the reactant complex of the gas-phase ligand exchange Mo(N(CH3)2)4 + AlCl3 → Mo(N(CH3)2)3Cl + Al(N(CH3)2)Cl2 (singlet) was studied in ωB97X-V (remark: spin-contaminated), where its Hirshfeld charge of the first reactant fragment equals 0.28 e. Within ωB97X-D3(BJ), the product complex of the gas-phase protolysis MnCp2 + PH3 → Mn(PH2)Cp + CpH (sextet) is found to have a Hirshfeld charge of the first reactant fragment of 0.22 e and a spin density summed over the first reactant's atoms of 4.92.